crystal & space group & case & theory & remark & result \\
\hline
AlPd$_{2}$Nb & P4/mmm & Ge substituting for Al (Ge$_{\mathrm{Al}}$), 1/8 substitution & r²SCAN & - & unit cell dimension a 2.879 Å; c-axis length 7.306 Å; mean distance between the dopant and its 12 nearest neighbours 2.693 Å; volume change per atom 0.323 % \\
SnPb$_{5}$S$_{4}$Se$_{2}$ & P$\bar{3}$m1 & - & MS2 & doubtful: the gap is so narrow that the bands may be inverted & m$_{e}$* 0.14 m0 \\